DFT results

orthorhombic BaCd2O3 (space group Pmmn, #59)
functional: hybrid DFT (HSE06)
calculated least direct gap: 2.55 eV
density: 7.08 g/cm³
energy above competing phases: 14 meV/atom

tetragonal ordered CdTe0.5Se0.5 (space group P-4m2, #115)
functional: HSEsol
calculated least direct gap: 1.26 eV
calculated band gap with spin-orbit coupling: 1.01 eV
density: 5.80 g/cm³
energy above competing phases: 15 meV/atom

orthorhombic AlHS (space group Pnnm, #58)
functional: hybrid DFT (HSE06)
calculated least direct gap: 4.40 eV

rhombohedral PbNiF6 (space group R-3, #148)
functional: r2SCAN+U
calculated least direct gap: 2.29 eV

Sr2OTe (space group P4/nmm)
functional: hybrid DFT (HSE06)
calculated least direct gap: 1.97 eV

trigonal Bi2Mg4O9 (space group P-3c1, #165)
functional: hybrid DFT (HSE06)
calculated least direct gap: 3.03 eV
density: 6.40 g/cm³
energy above competing phases: 20 meV/atom

cubic Li4InF7 (space group F-43m, #216)
functional: hybrid DFT (HSE06)
calculated least direct gap: 8.11 eV
calculated band gap with spin-orbit coupling: 8.10 eV

Co2Si-type distrontium germanide
functional: hybrid DFT (HSE06)
calculated least direct gap: 0.81 eV

orthorhombic BiSb3Se6 (space group Pmc21, #26)
functional: hybrid DFT (HSE06)
calculated least direct gap: 1.38 eV

monoclinic Ag2CdSiTeS3 (space group Cm, #8)
functional: hybrid DFT (HSE06)
calculated least direct gap: 1.71 eV

monoclinic Cu2TcI6 (space group P21/c, #14)
functional: DFT (r2SCAN)
calculated least direct gap: 0.38 eV

trigonal PdThS2 (space group P3m1, #156)
functional: hybrid DFT (HSE06)
calculated least direct gap: 2.10 eV
calculated band gap with spin-orbit coupling: 1.70 eV

Rh2O3(II)-type aluminum oxide
functional: hybrid DFT (HSE06)
calculated least direct gap: 7.50 eV
experiment: Al2O3 (hR10, R-3c): band gap 8.7 eV (ceramic, >99% purity)

orthorhombic BaSm2Te4 (space group Pnma, #62)
functional: hybrid DFT (HSE06)
remark: 4f levels left out
calculated least direct gap: 1.34 eV
calculated band gap with spin-orbit coupling: 1.13 eV

monoclinic CsCO2F (space group P21/m, #11)
functional: hybrid DFT (HSE06)
calculated least direct gap: 6.91 eV

LiCu2PS4 (space group I-42m)
functional: hybrid DFT (HSE06)
calculated least direct gap: 2.86 eV